Calculated properties

At the r2SCAN on r2SCAN+rVV10 geometries level, a vacuum-separated HfO2 (001) slab containing 6 cation planes and constructed from the antipolar orthorhombic structure (space group Pbca) (indexed on a 10.0 × 5.2 × 5.0 Å cell, bare, doped with 1 Ti for Hf per 52 Å² cell, dopants in the outermost cation layer) (remark: not checked against measurements) shows an E_sol (from rutile TiO2, releasing m-HfO2) of -0.715 eV per Ti and a change in vacuum-level discontinuity on dopant incorporation (surface near the dopants minus remote surface) of -0.55 eV.